{"compound": "Hf₂FeN", "space_group": "R3̄m, no. 166", "method": "r2SCAN meta-GGA", "density [g/cm³]": 12.26, "mean distance to the nearest neighbour [Å]": 2.374, "lattice constant a [Å]": 3.141, "lattice constant c [Å]": 20.29, "mean distance from the Fe site to its 12 nearest neighbours [Å]": 2.935}
{"compound": "Li₃AsO₄", "space_group": "P4̄3n, no. 218", "system": "biaxially strained by +3% in the (001) plane", "method": "HSE06 hybrid DFT", "calculated smallest direct gap [eV]": 5.859, "median energy of the optical transitions [eV]": 12.40, "energy relative to the unstrained cell [meV/atom]": 7.047, "mean in-plane stress, positive in tension [GPa]": 3.803}
{"compound": "Ba3TiAl2O9", "space_group": "P-3m1", "system": "on the lattice of Sr3TiAl2O9", "method": "GAM", "density of states within about 0.4 eV of the Fermi level [states/eV per atom]": 0.714}
{"compound": "Hg₇Se₅Te₂", "space_group": "R3m, no. 160", "method": "MACE-MPA-0 (machine-learned potential)", "shear modulus (Hill average) [GPa]": 13.97, "Young's modulus (Hill average) [GPa]": 37.41, "elastic constant C11 [GPa]": 63.09, "elastic constant C12 [GPa]": 29.65, "elastic constant C13 [GPa]": 24.51, "elastic constant C33 [GPa]": 65.38}
{"compound": "AlB₄N₅", "space_group": "I4̄, no. 82", "method": "r2SCAN meta-GGA", "elastic constant C33 [GPa]": 638.3, "elastic constant C44 [GPa]": 339.2, "Poisson's ratio (Hill average)": 0.175, "Vickers hardness (empirical estimate) [GPa]": 42.41, "longitudinal speed of sound in a polycrystal [km/s]": 14.32, "transverse speed of sound in a polycrystal [km/s]": 8.990}
{"compound": "Ca3Al2S5Se", "space_group": "R3", "method": "GGA-PBEsol", "remark": "doubtful", "hole mass (harmonic mean over directions) [m_e]": 6.106}
{"compound": "ScOBr", "space_group": "Pmmn", "method": "rVV10", "shear modulus (Hill average) [GPa]": 24.63, "Young's modulus (Hill average) [GPa]": 61.36, "Poisson's ratio (Hill average)": 0.245}
{"compound": "NaAlW₂O₈", "space_group": "P3̄m1, no. 164", "experimental value": "NaAlW2O8 (orthorhombic): refractive index 1.658 (at 589 nm, least principal value)", "method": "DD-r2SCANH", "onset of strong absorption (10 per μm) [eV]": 8.127, "reflectance at 589 nm [%]": 7.431, "refractive index at 589 nm": 1.750, "extinction coefficient at 589 nm": 0.000, "refractive index at 193 nm": 2.003, "extinction coefficient at 193 nm": 0.000}